Relaxed structures from a DFT study of these cases:
- a 2-atom Mn cluster on Si(111), with one CH3 on each top Si atom
- a 3-atom Mn cluster on Si(111), with one CH3 on each top Si atom
- a 4-atom Mn cluster on Si(111), with one CH3 on each top Si atom
- a 5-atom Mn cluster on Si(111), with one CH3 on each top Si atom
- a 6-atom Mn cluster on Si(111), with one CH3 on each top Si atom

They can include metastable forms and reference structures, such as a clean host or a free molecule. Learned potentials proposed many of the starting structures, and made any amorphous part.

A slab (C9H36Mn3Si54, net moment 15 μB), relaxed in rev-vdW-DF2 with the first 27 atoms held:
102
Lattice="11.531 0 0 -5.7655 9.9861 0 0 0 29.4" pbc="T T F"
H 1.919 1.111 2
H 5.762 1.111 2
H 9.606 1.111 2
H -0.003 4.44 2
H 3.841 4.44 2
H 7.684 4.44 2
H -1.925 7.769 2
H 1.919 7.769 2
H 5.762 7.769 2
Si 1.919 1.111 3.496
Si 5.762 1.111 3.496
Si 9.606 1.111 3.496
Si -0.003 4.44 3.496
Si 3.841 4.44 3.496
Si 7.684 4.44 3.496
Si -1.925 7.769 3.496
Si 1.919 7.769 3.496
Si 5.762 7.769 3.496
Si 3.841 0.002 4.28
Si 7.684 0.002 4.28
Si 11.528 0.002 4.28
Si 1.919 3.33 4.28
Si 5.762 3.33 4.28
Si 9.606 3.33 4.28
Si -0.003 6.659 4.28
Si 3.841 6.659 4.28
Si 7.684 6.659 4.28
Si 3.842 0.003 6.636
Si 7.682 0.001 6.636
Si 11.527 0.001 6.636
Si 1.919 3.331 6.636
Si 5.762 3.331 6.636
Si 9.604 3.33 6.637
Si -0.004 6.659 6.636
Si 3.84 6.657 6.636
Si 7.686 6.658 6.635
Si -0.004 2.221 7.425
Si 3.841 2.222 7.429
Si 7.682 2.22 7.43
Si -1.924 5.548 7.432
Si 1.917 5.55 7.43
Si 5.764 5.551 7.427
Si -3.846 8.878 7.425
Si -0.004 8.878 7.43
Si 3.84 8.877 7.425
Si -0.007 2.223 9.781
Si 3.842 2.227 9.786
Si 7.678 2.221 9.787
Si -1.924 5.548 9.79
Si 5.765 5.548 9.782
Si 1.918 5.55 9.787
Si -3.844 8.878 9.781
Si -0.007 8.879 9.787
Si 3.837 8.876 9.781
Si 1.918 1.114 10.566
Si 5.758 1.111 10.587
Si 9.603 1.109 10.569
Si -0.002 4.438 10.587
Si 3.843 4.448 10.581
Si 7.685 4.439 10.585
Si -1.925 7.767 10.586
Si 1.915 7.769 10.582
Si 5.763 7.77 10.569
C 1.914 1.107 12.487
C 5.752 1.107 12.503
C 9.613 1.103 12.489
C -0.001 4.43 12.504
C 7.68 4.437 12.501
C 3.839 4.454 12.495
C -1.926 7.76 12.502
C 1.917 7.769 12.497
C 5.771 7.774 12.489
H 1.289 0.283 12.865
H 5.127 0.291 12.894
H 9.003 0.278 12.887
H 2.932 0.971 12.881
H 6.768 0.975 12.902
H 10.64 0.978 12.865
H 9.216 2.046 12.893
H 1.516 2.051 12.886
H 5.354 2.053 12.899
H -0.625 3.615 12.897
H 7.051 3.624 12.893
H 3.204 3.65 12.892
H 1.017 4.295 12.897
H 4.854 4.312 12.895
H 8.697 4.3 12.898
H -0.393 5.377 12.902
H 3.453 5.408 12.885
H 7.289 5.386 12.895
H -2.536 6.932 12.893
H 5.166 6.948 12.889
H 1.289 6.957 12.891
H -0.906 7.64 12.895
H 2.934 7.63 12.891
H 6.796 7.665 12.875
H -2.335 8.697 12.908
H 1.529 8.718 12.894
H 5.358 8.717 12.879
Mn 1.79 0.65 15.856
Mn 10.564 0.795 15.913
Mn 6.051 8.339 15.95

A slab (C9H36Mn3Si54, net moment 15 μB), relaxed in PBEsol with the first 27 atoms held:
102
Lattice="11.531 0 0 -5.7655 9.9861 0 0 0 29.4" pbc="T T F"
H 1.919 1.111 2
H 5.762 1.111 2
H 9.606 1.111 2
H -0.003 4.44 2
H 3.841 4.44 2
H 7.684 4.44 2
H -1.925 7.769 2
H 1.919 7.769 2
H 5.762 7.769 2
Si 1.919 1.111 3.496
Si 5.762 1.111 3.496
Si 9.606 1.111 3.496
Si -0.003 4.44 3.496
Si 3.841 4.44 3.496
Si 7.684 4.44 3.496
Si -1.925 7.769 3.496
Si 1.919 7.769 3.496
Si 5.762 7.769 3.496
Si 3.841 0.002 4.28
Si 7.684 0.002 4.28
Si 11.528 0.002 4.28
Si 1.919 3.33 4.28
Si 5.762 3.33 4.28
Si 9.606 3.33 4.28
Si -0.003 6.659 4.28
Si 3.841 6.659 4.28
Si 7.684 6.659 4.28
Si 3.841 0.001 6.625
Si 7.684 0.002 6.625
Si 11.528 0.001 6.625
Si 1.919 3.33 6.625
Si 5.762 3.33 6.625
Si 9.605 3.33 6.625
Si -0.003 6.659 6.625
Si 3.841 6.659 6.625
Si 7.685 6.659 6.624
Si -0.004 2.221 7.405
Si 3.841 2.22 7.405
Si 7.684 2.22 7.407
Si -1.925 5.55 7.405
Si 1.919 5.549 7.405
Si 5.763 5.55 7.403
Si -3.847 8.878 7.405
Si -0.003 8.878 7.408
Si 3.84 8.878 7.406
Si 5.765 5.551 9.75
Si -0.005 2.22 9.751
Si 3.841 2.22 9.752
Si 7.683 2.22 9.754
Si 1.919 5.55 9.752
Si -1.925 5.551 9.753
Si -3.846 8.877 9.752
Si -0.003 8.878 9.755
Si 3.84 8.877 9.753
Si 1.917 1.111 10.536
Si 5.761 1.111 10.544
Si 9.605 1.11 10.541
Si -0.003 4.439 10.537
Si 3.843 4.441 10.533
Si 7.685 4.44 10.54
Si -1.925 7.769 10.542
Si 1.919 7.768 10.543
Si 5.762 7.769 10.54
C 1.911 1.109 12.443
C 9.604 1.109 12.447
C -0.003 4.442 12.445
C 3.854 4.442 12.44
C 7.686 4.441 12.445
C -1.927 7.772 12.448
C 1.917 7.763 12.449
C 5.761 7.766 12.445
C 5.761 1.116 12.451
H 2.568 0.317 12.838
H 6.393 0.306 12.848
H 10.247 0.305 12.839
H 0.896 0.94 12.836
H 4.742 0.977 12.847
H 8.587 0.953 12.838
H 2.269 2.075 12.841
H 6.148 2.071 12.84
H 9.978 2.067 12.84
H 0.65 3.647 12.842
H 4.495 3.634 12.829
H 8.336 3.643 12.838
H -1.018 4.283 12.843
H 2.839 4.285 12.845
H 6.67 4.276 12.838
H 0.368 5.405 12.832
H 4.232 5.398 12.833
H 8.051 5.402 12.838
H -1.28 6.974 12.844
H 2.562 6.959 12.841
H 6.406 6.964 12.838
H -2.944 7.611 12.839
H 0.901 7.602 12.841
H 4.743 7.608 12.836
H -1.56 8.733 12.84
H 2.288 8.721 12.847
H 6.132 8.725 12.84
Mn 3.114 2.435 15.649
Mn 1.772 4.765 15.636
Mn 2.727 3.776 17.957

A slab (C9H36Mn3Si54, net moment 15 μB), relaxed in rev-vdW-DF2 with the first 27 atoms held:
102
Lattice="11.531 0 0 -5.7655 9.9861 0 0 0 29.4" pbc="T T F"
H 1.919 1.111 2
H 5.762 1.111 2
H 9.606 1.111 2
H -0.003 4.44 2
H 3.841 4.44 2
H 7.684 4.44 2
H -1.925 7.769 2
H 1.919 7.769 2
H 5.762 7.769 2
Si 1.919 1.111 3.496
Si 5.762 1.111 3.496
Si 9.606 1.111 3.496
Si -0.003 4.44 3.496
Si 3.841 4.44 3.496
Si 7.684 4.44 3.496
Si -1.925 7.769 3.496
Si 1.919 7.769 3.496
Si 5.762 7.769 3.496
Si 3.841 0.002 4.28
Si 7.684 0.002 4.28
Si 11.528 0.002 4.28
Si 1.919 3.33 4.28
Si 5.762 3.33 4.28
Si 9.606 3.33 4.28
Si -0.003 6.659 4.28
Si 3.841 6.659 4.28
Si 7.684 6.659 4.28
Si 3.84 0.001 6.636
Si 7.684 0.002 6.637
Si 11.527 0.001 6.636
Si 1.918 3.33 6.636
Si 5.762 3.33 6.636
Si 9.605 3.331 6.636
Si -0.004 6.659 6.636
Si 3.841 6.659 6.636
Si 7.684 6.659 6.635
Si -0.004 2.22 7.426
Si 3.841 2.22 7.427
Si 7.684 2.22 7.43
Si 1.918 5.55 7.427
Si 5.763 5.55 7.426
Si -1.926 5.55 7.428
Si -3.847 8.878 7.428
Si -0.003 8.878 7.43
Si 3.84 8.878 7.429
Si -0.006 2.219 9.782
Si 3.841 2.22 9.783
Si 7.683 2.221 9.787
Si -1.926 5.551 9.786
Si 1.918 5.55 9.783
Si 5.765 5.551 9.782
Si -3.847 8.877 9.785
Si -0.004 8.878 9.788
Si 3.84 8.878 9.787
Si 1.916 1.111 10.573
Si 5.761 1.111 10.583
Si 9.605 1.111 10.582
Si -0.004 4.439 10.573
Si 3.843 4.441 10.57
Si 7.684 4.44 10.581
Si -1.925 7.769 10.584
Si 1.918 7.768 10.582
Si 5.762 7.769 10.581
C 1.911 1.113 12.489
C 5.758 1.114 12.499
C 9.605 1.11 12.498
C -0.004 4.441 12.49
C 3.849 4.44 12.485
C 7.683 4.44 12.498
C -1.927 7.772 12.5
C 1.918 7.762 12.498
C 5.76 7.766 12.498
H 2.556 0.316 12.887
H 6.378 0.298 12.898
H 10.235 0.3 12.891
H 0.897 0.959 12.884
H 4.739 0.985 12.893
H 8.588 0.968 12.891
H 2.282 2.072 12.883
H 6.153 2.061 12.893
H 9.99 2.061 12.893
H 0.634 3.637 12.886
H 4.476 3.626 12.877
H 8.322 3.636 12.891
H -1.019 4.296 12.889
H 2.833 4.297 12.884
H 6.667 4.288 12.89
H 0.378 5.396 12.88
H 4.236 5.389 12.883
H 8.059 5.395 12.892
H -1.292 6.967 12.896
H 2.553 6.954 12.89
H 6.393 6.958 12.891
H -2.944 7.624 12.892
H 0.902 7.612 12.892
H 4.743 7.621 12.889
H -1.549 8.726 12.893
H 2.297 8.714 12.897
H 6.143 8.718 12.893
Mn 3.151 2.398 15.89
Mn 1.781 4.793 15.873
Mn 2.776 3.789 18.245

A slab (C9H36Mn4Si54, net moment 20 μB), relaxed in r2SCAN+rVV10 with the first 27 atoms held:
103
Lattice="11.531 0 0 -5.7655 9.9861 0 0 0 29.4" pbc="T T F"
H 1.919 1.111 2
H 5.762 1.111 2
H 9.606 1.111 2
H -0.003 4.44 2
H 3.841 4.44 2
H 7.684 4.44 2
H -1.925 7.769 2
H 1.919 7.769 2
H 5.762 7.769 2
Si 1.919 1.111 3.496
Si 5.762 1.111 3.496
Si 9.606 1.111 3.496
Si -0.003 4.44 3.496
Si 3.841 4.44 3.496
Si 7.684 4.44 3.496
Si -1.925 7.769 3.496
Si 1.919 7.769 3.496
Si 5.762 7.769 3.496
Si 3.841 0.002 4.28
Si 7.684 0.002 4.28
Si 11.528 0.002 4.28
Si 1.919 3.33 4.28
Si 5.762 3.33 4.28
Si 9.606 3.33 4.28
Si -0.003 6.659 4.28
Si 3.841 6.659 4.28
Si 7.684 6.659 4.28
Si 3.836 0.003 6.633
Si 7.68 0.001 6.632
Si 11.523 0.002 6.633
Si 1.915 3.331 6.633
Si 5.757 3.331 6.632
Si 9.602 3.331 6.632
Si -0.006 6.662 6.632
Si 3.835 6.662 6.631
Si 7.679 6.662 6.632
Si -0.01 2.223 7.425
Si 3.834 2.223 7.427
Si 7.678 2.221 7.42
Si -1.931 5.553 7.419
Si 1.913 5.552 7.425
Si 5.754 5.553 7.42
Si -3.853 8.881 7.426
Si -0.01 8.881 7.427
Si 3.834 8.881 7.428
Si -0.01 2.223 9.777
Si 3.833 2.226 9.78
Si 7.676 2.221 9.771
Si -1.932 5.557 9.77
Si 1.913 5.556 9.777
Si 5.749 5.558 9.77
Si -3.854 8.884 9.779
Si -0.011 8.883 9.78
Si 3.833 8.884 9.782
Si 7.671 4.445 10.545
Si 1.909 1.117 10.576
Si 5.753 1.118 10.576
Si 9.595 1.119 10.576
Si -0.013 4.446 10.562
Si 3.831 4.446 10.575
Si -1.935 7.774 10.574
Si 1.908 7.775 10.577
Si 5.753 7.774 10.575
C 7.666 4.442 12.448
C 1.901 1.116 12.482
C 5.752 1.118 12.482
C 9.586 1.118 12.483
C -0.027 4.445 12.47
C 3.829 4.444 12.481
C -1.946 7.768 12.481
C 1.899 7.77 12.483
C 5.751 7.765 12.482
H 8.278 3.626 12.84
H -1.045 4.312 12.846
H 6.657 4.326 12.846
H 8.077 5.373 12.845
H 2.516 0.305 12.875
H 6.365 0.304 12.873
H 10.19 0.299 12.877
H 0.888 0.989 12.868
H 4.74 0.996 12.873
H 8.57 1.001 12.867
H 2.294 2.056 12.874
H 6.151 2.057 12.871
H 9.987 2.053 12.879
H 0.59 3.636 12.867
H 4.452 3.638 12.871
H 2.818 4.307 12.87
H 0.358 5.389 12.861
H 4.214 5.387 12.872
H 2.503 6.949 12.874
H 6.366 6.949 12.867
H -1.339 6.95 12.876
H -2.961 7.644 12.864
H 4.74 7.637 12.872
H 0.884 7.655 12.869
H -1.549 8.703 12.879
H 2.304 8.703 12.878
H 6.149 8.702 12.877
Mn -0.941 4.688 15.791
Mn 8.277 3.222 15.885
Mn -3.365 5.963 15.893
Mn -2.427 4.622 18.099

A slab (C9H36Mn4Si54, net moment 20 μB), relaxed in r2SCAN+rVV10 with the first 27 atoms held:
103
Lattice="11.531 0 0 -5.7655 9.9861 0 0 0 29.4" pbc="T T F"
H 1.919 1.111 2
H 5.762 1.111 2
H 9.606 1.111 2
H -0.003 4.44 2
H 3.841 4.44 2
H 7.684 4.44 2
H -1.925 7.769 2
H 1.919 7.769 2
H 5.762 7.769 2
Si 1.919 1.111 3.496
Si 5.762 1.111 3.496
Si 9.606 1.111 3.496
Si -0.003 4.44 3.496
Si 3.841 4.44 3.496
Si 7.684 4.44 3.496
Si -1.925 7.769 3.496
Si 1.919 7.769 3.496
Si 5.762 7.769 3.496
Si 3.841 0.002 4.28
Si 7.684 0.002 4.28
Si 11.528 0.002 4.28
Si 1.919 3.33 4.28
Si 5.762 3.33 4.28
Si 9.606 3.33 4.28
Si -0.003 6.659 4.28
Si 3.841 6.659 4.28
Si 7.684 6.659 4.28
Si 3.839 0.002 6.633
Si 7.682 0.003 6.634
Si 11.525 0.002 6.633
Si 1.917 3.332 6.633
Si 5.763 3.332 6.633
Si 9.602 3.332 6.633
Si -0.005 6.66 6.634
Si 3.839 6.66 6.634
Si 7.682 6.657 6.633
Si -0.009 2.224 7.42
Si 3.839 2.224 7.42
Si 7.68 2.222 7.429
Si -1.929 5.552 7.428
Si 1.915 5.552 7.427
Si 5.757 5.551 7.429
Si -3.851 8.877 7.419
Si -0.007 8.88 7.428
Si 3.836 8.881 7.428
Si -0.01 2.226 9.772
Si 3.843 2.228 9.771
Si 7.681 2.225 9.784
Si -1.93 5.555 9.782
Si 1.916 5.555 9.781
Si 5.759 5.553 9.784
Si -3.85 8.874 9.771
Si -0.007 8.883 9.783
Si 3.836 8.883 9.782
Si 1.915 1.114 10.539
Si 5.756 1.117 10.578
Si 9.601 1.117 10.578
Si -0.009 4.445 10.57
Si 3.833 4.444 10.579
Si 7.678 4.445 10.58
Si -1.931 7.774 10.579
Si 1.912 7.774 10.579
Si 5.756 7.774 10.577
C 1.913 1.109 12.441
C 5.746 1.115 12.485
C 9.603 1.117 12.485
C -0.01 4.434 12.479
C 3.826 4.434 12.486
C 7.675 4.442 12.487
C -1.939 7.774 12.486
C 1.908 7.771 12.485
C 5.754 7.777 12.484
H 2.53 0.3 12.838
H 0.903 0.983 12.838
H 2.301 2.049 12.838
H 6.367 0.308 12.878
H 10.213 0.3 12.877
H 4.734 0.98 12.871
H 8.592 1.002 12.88
H 6.132 2.058 12.878
H 10.011 2.052 12.874
H 0.606 3.615 12.859
H 4.438 3.617 12.872
H 8.298 3.634 12.876
H -1.022 4.303 12.867
H 2.813 4.308 12.875
H 6.664 4.305 12.875
H 0.388 5.368 12.88
H 4.224 5.369 12.884
H 8.061 5.384 12.879
H -1.329 6.958 12.878
H 2.529 6.963 12.875
H 6.373 6.97 12.878
H 0.897 7.636 12.873
H 4.743 7.648 12.874
H -2.952 7.654 12.873
H -1.538 8.711 12.878
H 2.296 8.713 12.877
H 6.145 8.721 12.871
Mn 0.165 2.875 15.82
Mn 0.82 0.224 15.932
Mn 2.792 2.119 15.886
Mn 1.227 1.825 18.114

A slab (C9H36Mn4Si54, net moment 20 μB), relaxed in r2SCAN+rVV10 with the first 27 atoms held:
103
Lattice="11.531 0 0 -5.7655 9.9861 0 0 0 29.4" pbc="T T F"
H 1.919 1.111 2
H 5.762 1.111 2
H 9.606 1.111 2
H -0.003 4.44 2
H 3.841 4.44 2
H 7.684 4.44 2
H -1.925 7.769 2
H 1.919 7.769 2
H 5.762 7.769 2
Si 1.919 1.111 3.496
Si 5.762 1.111 3.496
Si 9.606 1.111 3.496
Si -0.003 4.44 3.496
Si 3.841 4.44 3.496
Si 7.684 4.44 3.496
Si -1.925 7.769 3.496
Si 1.919 7.769 3.496
Si 5.762 7.769 3.496
Si 3.841 0.002 4.28
Si 7.684 0.002 4.28
Si 11.528 0.002 4.28
Si 1.919 3.33 4.28
Si 5.762 3.33 4.28
Si 9.606 3.33 4.28
Si -0.003 6.659 4.28
Si 3.841 6.659 4.28
Si 7.684 6.659 4.28
Si 3.837 0.002 6.634
Si 7.681 0.003 6.634
Si 11.524 -0.001 6.633
Si 1.915 3.33 6.633
Si 5.758 3.331 6.634
Si 9.601 3.33 6.633
Si -0.007 6.66 6.633
Si 3.839 6.661 6.633
Si 7.678 6.661 6.633
Si -0.009 2.219 7.42
Si 3.834 2.222 7.428
Si 7.678 2.223 7.428
Si -1.933 5.552 7.42
Si 1.914 5.552 7.42
Si 5.756 5.551 7.429
Si -3.853 8.88 7.429
Si -0.009 8.88 7.427
Si 3.834 8.88 7.428
Si -0.011 2.217 9.771
Si 3.834 2.224 9.782
Si 7.678 2.225 9.783
Si -1.938 5.556 9.771
Si 1.916 5.556 9.772
Si 5.756 5.554 9.783
Si -3.854 8.883 9.784
Si -0.01 8.883 9.781
Si 3.834 8.882 9.783
Si -0.015 4.442 10.539
Si 1.909 1.117 10.579
Si 5.753 1.116 10.58
Si 9.597 1.116 10.578
Si 3.83 4.444 10.575
Si 7.676 4.445 10.579
Si -1.934 7.773 10.575
Si 1.909 7.772 10.575
Si 5.753 7.773 10.58
C -0.022 4.435 12.442
C 1.9 1.115 12.486
C 5.748 1.112 12.486
C 9.595 1.119 12.485
C 3.817 4.443 12.483
C 7.675 4.445 12.486
C -1.934 7.763 12.483
C 1.902 7.763 12.482
C 5.746 7.769 12.486
H 0.591 3.62 12.834
H -1.034 4.312 12.835
H 0.377 5.367 12.848
H 2.52 0.307 12.877
H 6.366 0.302 12.875
H 10.199 0.299 12.878
H 0.887 0.979 12.871
H 4.736 0.981 12.873
H 8.582 1.008 12.876
H 2.285 2.057 12.883
H 6.138 2.053 12.879
H 10.004 2.053 12.874
H 4.42 3.625 12.88
H 8.288 3.631 12.878
H 2.799 4.326 12.863
H 6.663 4.321 12.876
H 4.217 5.379 12.876
H 8.073 5.383 12.877
H -1.332 6.934 12.863
H 2.517 6.948 12.869
H 6.366 6.96 12.877
H 0.891 7.629 12.871
H 4.733 7.634 12.872
H -2.946 7.652 12.875
H -1.517 8.691 12.88
H 2.295 8.699 12.884
H 6.132 8.711 12.88
Mn 2.079 5.46 15.824
Mn 0.008 3.679 15.921
Mn -0.498 6.366 15.904
Mn 0.609 5.202 18.118

A slab (C9H36Mn4Si54, net moment 20 μB), relaxed in r2SCAN+rVV10 with the first 27 atoms held:
103
Lattice="11.531 0 0 -5.7655 9.9861 0 0 0 29.4" pbc="T T F"
H 1.919 1.111 2
H 5.762 1.111 2
H 9.606 1.111 2
H -0.003 4.44 2
H 3.841 4.44 2
H 7.684 4.44 2
H -1.925 7.769 2
H 1.919 7.769 2
H 5.762 7.769 2
Si 1.919 1.111 3.496
Si 5.762 1.111 3.496
Si 9.606 1.111 3.496
Si -0.003 4.44 3.496
Si 3.841 4.44 3.496
Si 7.684 4.44 3.496
Si -1.925 7.769 3.496
Si 1.919 7.769 3.496
Si 5.762 7.769 3.496
Si 3.841 0.002 4.28
Si 7.684 0.002 4.28
Si 11.528 0.002 4.28
Si 1.919 3.33 4.28
Si 5.762 3.33 4.28
Si 9.606 3.33 4.28
Si -0.003 6.659 4.28
Si 3.841 6.659 4.28
Si 7.684 6.659 4.28
Si -0.003 0.005 6.632
Si 3.835 0.006 6.633
Si 7.681 0.005 6.633
Si 1.916 3.33 6.633
Si 5.759 3.333 6.634
Si 9.603 3.332 6.634
Si -0.007 6.661 6.633
Si 3.839 6.661 6.633
Si 7.681 6.661 6.634
Si -0.008 2.225 7.428
Si 3.836 2.225 7.429
Si 7.679 2.225 7.428
Si -1.931 5.553 7.427
Si 1.914 5.551 7.419
Si 5.757 5.553 7.428
Si -3.851 8.881 7.429
Si -0.011 8.883 7.419
Si 3.838 8.884 7.419
Si -0.008 2.227 9.783
Si 3.835 2.228 9.784
Si 7.679 2.228 9.782
Si -1.931 5.556 9.781
Si 1.914 5.551 9.77
Si 5.758 5.556 9.782
Si -3.851 8.886 9.784
Si -0.013 8.889 9.77
Si 3.843 8.89 9.769
Si 1.913 7.779 10.534
Si 1.911 1.119 10.58
Si 5.755 1.118 10.578
Si 9.598 1.119 10.578
Si -0.01 4.449 10.574
Si 3.832 4.449 10.577
Si 7.676 4.448 10.58
Si -1.93 7.776 10.576
Si 5.754 7.777 10.577
C 1.908 7.78 12.435
C 1.904 1.117 12.487
C 5.749 1.111 12.485
C 9.591 1.113 12.485
C 7.67 4.447 12.485
C -0.011 4.452 12.482
C 3.818 4.45 12.484
C -1.926 7.776 12.483
C 5.744 7.777 12.484
H 2.522 6.97 12.836
H 0.899 7.648 12.831
H 2.298 8.719 12.834
H 2.515 0.302 12.878
H 6.378 0.307 12.875
H 10.207 0.301 12.875
H 0.891 0.995 12.873
H 4.739 0.966 12.871
H 8.579 0.983 12.873
H 2.303 2.054 12.879
H 6.128 2.055 12.88
H 9.983 2.052 12.879
H 0.593 3.63 12.873
H 4.43 3.638 12.882
H 8.286 3.635 12.877
H -1.023 4.345 12.878
H 2.802 4.323 12.864
H 6.658 4.32 12.872
H 0.402 5.387 12.869
H 4.208 5.39 12.88
H 8.064 5.387 12.877
H -1.308 6.964 12.872
H 6.371 6.976 12.878
H 4.732 7.631 12.869
H -2.935 7.65 12.88
H -1.527 8.716 12.87
H 6.12 8.723 12.876
Mn 1.665 5.671 15.833
Mn 0.299 8.042 15.893
Mn 3.037 8.037 15.945
Mn 1.623 7.168 18.126

A slab (C9H36Mn4Si54, net moment 8.1 μB), relaxed in r2SCAN+rVV10 with the first 27 atoms held:
103
Lattice="11.531 0 0 -5.7655 9.9861 0 0 0 29.4" pbc="T T F"
H 1.919 1.111 2
H 5.762 1.111 2
H 9.606 1.111 2
H -0.003 4.44 2
H 3.841 4.44 2
H 7.684 4.44 2
H -1.925 7.769 2
H 1.919 7.769 2
H 5.762 7.769 2
Si 1.919 1.111 3.496
Si 5.762 1.111 3.496
Si 9.606 1.111 3.496
Si -0.003 4.44 3.496
Si 3.841 4.44 3.496
Si 7.684 4.44 3.496
Si -1.925 7.769 3.496
Si 1.919 7.769 3.496
Si 5.762 7.769 3.496
Si 3.841 0.002 4.28
Si 7.684 0.002 4.28
Si 11.528 0.002 4.28
Si 1.919 3.33 4.28
Si 5.762 3.33 4.28
Si 9.606 3.33 4.28
Si -0.003 6.659 4.28
Si 3.841 6.659 4.28
Si 7.684 6.659 4.28
Si 0 0.003 6.628
Si 3.84 0.001 6.628
Si 7.684 0.002 6.629
Si 1.921 3.329 6.624
Si 5.76 3.33 6.627
Si 9.605 3.332 6.628
Si -0.003 6.658 6.628
Si 3.844 6.658 6.628
Si 7.685 6.659 6.629
Si -0.001 2.224 7.404
Si 3.839 2.219 7.41
Si 7.682 2.222 7.407
Si 1.921 5.548 7.403
Si 5.765 5.548 7.413
Si -1.925 5.55 7.413
Si -3.846 8.877 7.413
Si -0.004 8.877 7.408
Si 3.842 8.878 7.407
Si 0.01 2.231 9.751
Si 3.837 2.22 9.759
Si 7.673 2.229 9.755
Si 1.924 5.539 9.751
Si 5.764 5.548 9.762
Si -1.926 5.551 9.762
Si -3.848 8.878 9.763
Si -0.016 8.882 9.757
Si 3.849 8.877 9.757
Si 5.757 1.113 10.55
Si 9.609 1.125 10.503
Si 1.914 7.765 10.507
Si 1.917 1.109 10.556
Si -0.002 4.447 10.551
Si 3.845 4.437 10.555
Si 7.686 4.442 10.558
Si -1.929 7.767 10.559
Si 5.767 7.764 10.556
C 9.626 1.133 12.426
C 1.942 7.732 12.434
C 1.903 1.11 12.462
C 5.742 1.104 12.453
C 3.85 4.423 12.46
C 7.695 4.425 12.464
C 0.013 4.455 12.457
C 5.774 7.745 12.461
C -1.923 7.769 12.464
H 5.12 0.292 12.835
H 8.968 0.324 12.778
H 10.649 0.965 12.781
H 9.252 2.086 12.811
H 3.236 3.608 12.848
H 1.028 4.343 12.844
H 4.862 4.291 12.845
H 8.713 4.334 12.85
H -0.398 5.387 12.85
H 1.341 6.901 12.813
H 2.985 7.602 12.751
H 6.791 7.649 12.847
H 1.546 8.68 12.826
H 1.303 0.286 12.853
H 2.913 1.001 12.861
H 6.744 0.965 12.871
H 1.491 2.042 12.853
H 5.348 2.042 12.85
H -0.585 3.637 12.86
H 7.114 3.587 12.856
H 7.27 5.344 12.87
H 3.461 5.356 12.871
H -2.514 6.941 12.86
H 5.194 6.907 12.853
H -0.91 7.674 12.858
H -2.344 8.696 12.858
H 5.351 8.659 12.885
Mn 9.483 0.576 14.977
Mn 2.381 8.178 14.975
Mn 7.031 0.384 16.034
Mn 3.449 9.145 17.09

A slab (C9H36Mn4Si54, net moment 20 μB), relaxed in r2SCAN+rVV10 with the first 27 atoms held:
103
Lattice="11.531 0 0 -5.7655 9.9861 0 0 0 29.4" pbc="T T F"
H 1.919 1.111 2
H 5.762 1.111 2
H 9.606 1.111 2
H -0.003 4.44 2
H 3.841 4.44 2
H 7.684 4.44 2
H -1.925 7.769 2
H 1.919 7.769 2
H 5.762 7.769 2
Si 1.919 1.111 3.496
Si 5.762 1.111 3.496
Si 9.606 1.111 3.496
Si -0.003 4.44 3.496
Si 3.841 4.44 3.496
Si 7.684 4.44 3.496
Si -1.925 7.769 3.496
Si 1.919 7.769 3.496
Si 5.762 7.769 3.496
Si 3.841 0.002 4.28
Si 7.684 0.002 4.28
Si 11.528 0.002 4.28
Si 1.919 3.33 4.28
Si 5.762 3.33 4.28
Si 9.606 3.33 4.28
Si -0.003 6.659 4.28
Si 3.841 6.659 4.28
Si 7.684 6.659 4.28
Si 3.841 0.001 6.627
Si 7.685 0 6.626
Si 11.528 0.001 6.627
Si 1.92 3.33 6.627
Si 5.762 3.33 6.627
Si 9.607 3.329 6.626
Si -0.002 6.659 6.626
Si 3.841 6.66 6.625
Si 7.684 6.66 6.626
Si -0.002 2.219 7.409
Si 3.842 2.22 7.413
Si 7.685 2.218 7.407
Si -1.924 5.55 7.406
Si 1.92 5.549 7.409
Si 5.761 5.55 7.407
Si -3.846 8.878 7.412
Si -0.002 8.877 7.412
Si 3.841 8.878 7.414
Si 0 2.217 9.757
Si 3.843 2.219 9.761
Si 7.685 2.216 9.753
Si -1.924 5.549 9.752
Si 1.923 5.55 9.757
Si 5.76 5.551 9.753
Si -3.845 8.877 9.761
Si -0.001 8.877 9.762
Si 3.842 8.877 9.764
Si 9.608 1.112 10.55
Si -0.001 4.438 10.534
Si 3.843 4.438 10.55
Si 7.682 4.438 10.528
Si -1.923 7.766 10.548
Si 1.921 1.109 10.552
Si 5.765 1.11 10.551
Si 1.92 7.767 10.553
Si 5.765 7.767 10.552
C -0.002 4.444 12.442
C 7.683 4.438 12.433
C 1.918 1.112 12.458
C 5.77 1.112 12.458
C 9.604 1.119 12.457
C 3.845 4.441 12.456
C -1.929 7.76 12.455
C 1.917 7.764 12.46
C 5.767 7.764 12.458
H 6.377 0.293 12.848
H 0.906 0.993 12.848
H 8.589 1.005 12.844
H 2.321 2.048 12.849
H 6.176 2.047 12.848
H 10.008 2.057 12.847
H 0.608 3.627 12.837
H 4.458 3.627 12.847
H 8.296 3.622 12.822
H -1.016 4.327 12.834
H 2.834 4.317 12.848
H 6.674 4.323 12.833
H 0.4 5.384 12.826
H 4.244 5.379 12.846
H 8.096 5.37 12.825
H -1.33 6.936 12.85
H 6.376 6.946 12.848
H -2.946 7.646 12.838
H 4.755 7.644 12.85
H 0.903 7.652 12.849
H 2.527 0.296 12.851
H 10.209 0.303 12.856
H 4.758 0.996 12.851
H 2.52 6.943 12.851
H -1.524 8.691 12.855
H 2.325 8.697 12.853
H 6.17 8.699 12.851
Mn 8.771 3.228 15.849
Mn -0.441 4.673 15.843
Mn -2.849 5.963 15.852
Mn -2.016 4.618 18.088
